According to PBEsol on r2SCAN+rVV10 geometries, a free-standing (101) film of 8 cation layers cut from polar orthorhombic (Pca21) ZrO2 (polar axis c, at +3% biaxial strain, with 1 × (OH⁻ added on the positive face and H⁺ added on the negative face) per 39 Å² cell) (remark: not checked against measurements; sensitive to the arrangement of H) has a vacuum level at the polarization's positive face minus that at its negative face of 1.38 eV. At the r2SCAN on r2SCAN+rVV10 geometries level, a free-standing (001) slab of polar orthorhombic (Pca21) Hf₀.₅Zr₀.₅O₂ with 6 cation layers (H₂O coverage of 1 per 26 Å² on each side, polar axis along [001], Hf and Zr on alternating planes, faces identified by the as-cut polarization) (remark: not checked against measurements; the film left that phase as it relaxed, and what it became depends on the search; sensitive to the arrangement of H) shows a vacuum level at the polarization's positive face minus that at its negative face of 0.53 eV. At the r2SCAN on r2SCAN+rVV10 geometries level, an unsupported (101) thin film of polar orthorhombic HfO₂ (space group Pmn21) with a thickness of 6 metal-atom layers (indexed on a 3.4 × 5.1 × 3.8 Å cell, 1×2 cell, with 1 × (O²⁻ added on the positive face and O²⁻ taken off on the negative face) per 52 Å² cell) (remark: not checked against measurements; it may have no barrier to the lower form; only metastable) shows a vacuum level at the polarization's positive face minus that at its negative face of 0.54 eV.